{"compound": "Sr₄AlNbO₈", "space_group": "P2₁/c", "system": "aluminum-on-niobium antisite defect, Δμ at the growth limit of lowest defect ΔHf", "method": "r2SCAN with HSE06 band edges", "remark": "further charges may be stable", "defect formation energy of the 0 charge state for EF at the valence band edge [eV]": 1.71, "defect formation energy of the -1 charge state for EF at the valence band edge [eV]": 3.33, "defect formation energy of the -2 charge state for EF at the valence band edge [eV]": 4.84}
{"compound": "MgZn₇O₈", "space_group": "Cm", "system": "cobalt-for-magnesium substitution, Δμ at the growth limit of lowest defect ΔHf", "method": "r2SCAN with HSE06 band edges", "defect formation energy of the 0 charge state for EF at the valence band edge [eV]": 0.12}
{"compound": "C₇H₇LiO₄", "space_group": "P2₁/c", "system": "fluorine-for-oxygen substitution, Wyckoff 4e, x = 0.07, y = 0.14, z = 0.79, equilibrated with the competing phases the compound would decompose into", "method": "r2SCAN+rVV10 with HSE06 band edges", "defect formation energy of the +1 charge state for EF at the valence band edge [eV]": -0.31}
{"compound": "Ba3ZnNb2O9", "space_group": "P-3m1", "system": "Ba on Zn's site, in the growth that favours it most", "method": "r2SCAN with HSE06 band edges", "defect formation energy of the 0 charge state for EF at the valence band edge [eV]": 2.89}
{"compound": "dolomite-type BaTi(BO₃)₂", "system": "native titanium interstitial, Δμ at the growth limit of lowest defect ΔHf", "method": "r2SCAN with HSE06 band edges", "remark": "further charges may be stable; The perfect crystal gains by a distortion that a defect or a carrier set off in another calculation, so it is probably unstable at 0 K, and these numbers are for the undistorted form", "defect formation energy of the +2 charge state for EF at the valence band edge [eV]": -3.89}
{"compound": "MoS2", "space_group": "P63/mmc", "system": "Ta on Mo's site, in the growth that favours it most", "method": "r2SCAN+rVV10 with HSE06 band edges", "remark": "further charges may be stable; The perfect crystal gains by a distortion that a defect or a carrier set off in another calculation, so it is probably unstable at 0 K, and these numbers are for the undistorted form", "defect formation energy of the +1 charge state for EF at the valence band edge [eV]": 0.63, "defect formation energy of the 0 charge state for EF at the valence band edge [eV]": 0.28, "defect formation energy of the -1 charge state for EF at the valence band edge [eV]": 0.74}
{"compound": "Sr₃B₂S₆", "space_group": "C2/c", "system": "manganese-for-strontium substitution, 8f (0.16, 0.49, 0.59), growth conditions giving the lowest defect formation energy", "method": "r2SCAN with HSE06 band edges", "defect formation energy of the +1 charge state for EF at the valence band edge [eV]": 0.69, "defect formation energy of the 0 charge state for EF at the valence band edge [eV]": 1.21}
{"compound": "BaAg₂MgV₂O₈", "space_group": "P3̄", "system": "fluorine-for-oxygen substitution, site 2d, (x, y, z) = (1/3, 2/3, 0.98), μi set by the compound's decomposition phases", "method": "r2SCAN with HSE06 band edges", "remark": "further charges may be stable", "defect formation energy of the +1 charge state for EF at the valence band edge [eV]": -0.92}